r2SCAN+rVV10 gives an Im-3m V(110)/Pnma TiSi(110) stack a work of separation of 4.22 J/m², a shortest distance across of 2.39 Å and a contact potential of 0.89 eV.

r2SCAN+rVV10 with HSE06 band edges gives Fm-3m GeTe(111) on R3m MoS2(0001) a valence offset (film less substrate) of 1.11 eV and a conduction offset (film less substrate) of -0.02 eV.